DFT results

Within HSE06, Ga_i point defect near the interface of a-Al$_{2}$O$_{3}$ on a-InGa$_{3}$Zn$_{2}$O$_{8}$ (1.3 Å into the amorphous InGa3Zn2O8 from interface 1, bonded to 4 O at charge +3, bonded to 1 Ga + 3 O at charge +1) (remark: one site in one model; shallow levels aren't counted; includes a wider rearrangement of the stack; the defect moves or rebonds away from this site) is found to have an equilibrium charge state over the entire bandgap of amorphous InGa$_{3}$Zn$_{2}$O$_{8}$ of 3 e.